Simulation summary

Calculations on Ge1 In1 Mn2 in P4/mmm with DFT-LDA yield a K_u of 0.721 MJ/m³, an atomic orbital magnetic moment (most magnetic element) of 0.035 μ_B, a ν_VRH of 0.294, a polycrystalline P-wave velocity of 5.196 km/s, a transverse wave speed c_T in a polycrystalline solid of 2.808 km/s and a Θ_D (elastic) of 390.9 K.

Calculations on Au3 Co1 in I4/mmm with DFT-LDA (remark: not the ground state) yield a K_u of 0.727 MJ/m³, an atomic orbital magnetic moment (most magnetic element) of 0.072 μ_B, a ν_VRH of 0.420, a polycrystalline P-wave velocity of 3.671 km/s, a transverse wave speed c_T in a polycrystalline solid of 1.360 km/s and a Θ_D (elastic) of 185.9 K.

Calculations on Cd1 Fe2 Ti1 in P4/mmm with rVV10 (remark: doubtful) yield a K_u of 1.157 MJ/m³, an atomic orbital magnetic moment (most magnetic element) of 0.075 μ_B, a ν_VRH of 0.305, a polycrystalline P-wave velocity of 5.295 km/s, a transverse wave speed c_T in a polycrystalline solid of 2.804 km/s and a Θ_D (elastic) of 383.8 K.

Calculations on Cr1 Pd1 in P4/mmm with GGA-PBEsol yield a K_u of 0.473 MJ/m³, an atomic orbital magnetic moment (most magnetic element) of -0.008 μ_B, a ν_VRH of 0.228, a polycrystalline P-wave velocity of 5.268 km/s, a transverse wave speed c_T in a polycrystalline solid of 3.127 km/s and a Θ_D (elastic) of 434.0 K.

Calculations on Co1 Ge1 Rh2 in I4/mmm with DFT-LDA yield a K_u of -2.090 MJ/m³, an atomic orbital magnetic moment (most magnetic element) of 0.108 μ_B, a ν_VRH of 0.337, a polycrystalline P-wave velocity of 5.778 km/s, a transverse wave speed c_T in a polycrystalline solid of 2.865 km/s and a Θ_D (elastic) of 412.5 K.

With DFT-LDA, we obtain for Fe2 Ni3 Pd3 in Pmmm a K_u of 0.335 MJ/m³, an atomic orbital magnetic moment (most magnetic element) of 0.063 μ_B, a ν_VRH of 0.314, a polycrystalline P-wave velocity of 5.866 km/s, a transverse wave speed c_T in a polycrystalline solid of 3.053 km/s and a Θ_D (elastic) of 444.5 K.

With GGA-PBEsol, we obtain for Co2 Ir1 Ni1 in P4/mmm a K_u of -1.948 MJ/m³, an atomic orbital magnetic moment (most magnetic element) of 0.089 μ_B, a ν_VRH of 0.273, a polycrystalline P-wave velocity of 5.567 km/s, a transverse wave speed c_T in a polycrystalline solid of 3.112 km/s and a Θ_D (elastic) of 458.2 K.

Calculations on Li4FeP2 in Immm with DFT-LDA yield a K_u of 2.766 MJ/m³, an atomic orbital magnetic moment (most magnetic element) of 0.249 μ_B, a ν_VRH of 0.303, a polycrystalline P-wave velocity of 3.981 km/s, a transverse wave speed c_T in a polycrystalline solid of 2.115 km/s and a Θ_D (elastic) of 262.8 K.